DFT results

P substituting for Si close to the interface of SiO2 with the polar 4H-SiC surfaces, 2.3 Å into the amorphous SiO2 from interface 2, the C face, (000-1), of 4H-SiC against SiO2, at a site bonded to 1 C + 3 O | HSE06 hybrid DFT (remark: one site in one model; one charge is only metastable; its depth differs with its charge; this method missed its lab check; includes rebonding) | E_vert(0 → +1) − E_V in 4H-SiC 0.02 eV | ionic relaxation energy in charge state +1 after a vertical transition from charge state 0 4.14 eV | ΔQ between the relaxed geometries of charge states +1 and 0 7.8 amu^½ Å